{"formula": "amorphous InGaZnO4 with 6.9 OH per nm²", "case": "band of the antisymmetric C-H stretch of CH3 bonded to C (mixed with the antisymmetric C-H stretch of CH2 bonded to C and Zn; 3 modes per cell) at the reacting site after the step O-H* + ZnEt2 → O-ZnEt* + C2H6, 1.2 nm² cell", "xc": "r2SCAN+rVV10", "remark": "one small patch, and a learned potential made the glass; the product may have lower forms", "average length of the bonds undergoing the stretching vibration [Å]": 1.095}
{"formula": "an adlayer of atomic Cu on Al/Cu-terminated η2-CuAl(001) (axes b < c < a)", "case": "1.23 nm² cell", "xc": "rev-vdW-DF2", "remark": "lies above a mixture of thinner and denser layers in rev-vdW-DF2", "electron work function at a surface coverage of 12.2 nm⁻² [eV]": 4.83, "mean net charge per adsorbate from Bader analysis, coverage 12.2 per nm² [e]": -0.35, "electron work function at a surface coverage of 14.6 nm⁻² [eV]": 4.78, "mean net charge per adsorbate from Bader analysis, coverage 14.6 per nm² [e]": -0.31, "electron work function at a surface coverage of 16.2 nm⁻² [eV]": 4.68, "mean net charge per adsorbate from Bader analysis, coverage 16.2 per nm² [e]": -0.29}